When the (11-20) face of Dy-Pt-In compound DyPt2In [P6_3/mmc, no. 194] is calculated with DFT-PBEsol, the workfunction is 4.1 eV. When the (0001) surface of D019 WCo3 [P63/mmc] is calculated with DFT-r2SCAN, the workfunction is 5.0 eV. We ran DFT-r2SCAN on orthorhombic SrCaSi<sub>3</sub> (1 3 1) [Cmcm] and found that its workfunction is 3.5 eV. When the (0001) surface of FePd2 [P-3m1] is calculated with DFT-r2SCAN, the workfunction is 4.6 eV. We ran r2SCAN+rVV10 on the (1 1 1) facet of beta-brass (CuZn) [Pm-3m] and found that its workfunction is 4.5 eV. When the (116) surface of α-MgPd3 [I4/mmm] is calculated with DFT-r2SCAN, the workfunction is 4.5 eV. We ran rev-vdW-DF2 on rhombohedral La<sub>4</sub>N<sub>3</sub> (0001) [R-3m] and found that its workfunction is 3.7 eV. When monoclinic Sc<sub>3</sub>Sb<sub>2</sub>Se (1 3 1) [C2/m] is calculated with DFT-r2SCAN, the workfunction is 3.7 eV. When orthorhombic HfTi<sub>2</sub>O (0 2 1) [Cmmm] is calculated with DFT-r2SCAN, the workfunction is 3.8 eV. We ran r2SCAN+rVV10 on orthorhombic TaPt<sub>3</sub> (0 2 1) [Pmmn] and found that its workfunction is 5.2 eV. When orthorhombic Tb<sub>3</sub>NiSi<sub>2</sub> (1 0 1) [Pnma] is calculated with DFT-r2SCAN, the workfunction is 3.0 eV. We ran DFT-r2SCAN on trigonal Pt<sub>3</sub>Be<sub>2</sub> (11-20) [P-3m1] and found that its workfunction is 5.1 eV.